DFT results

a-InZnO (In:Zn = 5:1), O atom (bonded to 3 In; 3.53 Å from the defect) at an O vacancy holding one H (charge -1; as H on metal; the missing O was bonded to 4 In; nearest metals In at 1.9 Å, In at 2.0 Å, In at 2.3 Å, In at 2.9 Å and Zn at 3.7 Å)
functional: HSE06 on r²SCAN geometries
remark: such values missed their lab check; a learned potential made the glass; it may ionize in a larger cell; metals trap two of the electrons, and in HSE06 such forms are almost never as stable as charge +1
¹⁷O quadrupole coupling C_Q (eQV_zz/h): 4.37 MHz

amorphous InGaZnO4 (cooled at 270 K/ps), O atom (bonded to 2 Ga and 1 Zn; 3.43 Å from the defect) at an O vacancy with one H 2.3 Å away (charge -1; as H on metal; the missing O was bonded to 2 In and 2 Zn; the metals nearest to the vacant site are Zn at 1.6 Å, In at 1.8 Å, Zn at 1.9 Å, In at 2.3 Å and Ga at 3.4 Å)
functional: DFT (r2SCAN)
remark: such values missed their lab check; a learned potential made the glass; it may ionize in a larger cell; metals trap two of the electrons, and in HSE06 such forms are almost never as stable as charge +1
¹⁷O quadrupole coupling C_Q (eQV_zz/h): 5.74 MHz
electric-field-gradient (EFG) asymmetry η: 0.79